DFT results

Formula	System	Theory	Remark	per-bond log10 TST rate (rate in s⁻¹) for 1 M etchant at T = 80 °C
the aqueous cleavage of the Si-O bond of Si(OH)3-OSiH3 (a cluster model of SiO2) by HF	4 further explicit waters, etchant at 1 mol/L, associative path	r2SCAN-D4/SMD//B3LYP-D4	this method missed its lab check; the change with temperature is unreliable	3.9